Simulation summary

At the DFT-r2SCAN level, Ta2PdPt9 (No. 123) shows a cell volume per atom of 16 Å³/atom.

At the r2SCAN+rVV10 level, LiCl·2H2O (No. 14) shows a cell volume per atom of 10 Å³/atom.

At the DFT-r2SCAN level, BaGa (P-1) shows a cell volume per atom of 33 Å³/atom.

According to r2SCAN+U+rVV10, K2Co(C2O4)2·6H2O (No. 14) has a cell volume per atom of 10 Å³/atom.

According to r2SCAN+U+rVV10, Rb2MnCl5 (No. 107) has a cell volume per atom of 30 Å³/atom.

At the r2SCAN+rVV10 level, C14H14Fe2O8Se (No. 2) shows a cell volume per atom of 11 Å³/atom.

According to DFT-r2SCAN, Zr2TiInC (P4/mmm) has a cell volume per atom of 18 Å³/atom.

At the DFT-r2SCAN level, LiBaGaF6 (No. 149) shows a cell volume per atom of 14 Å³/atom.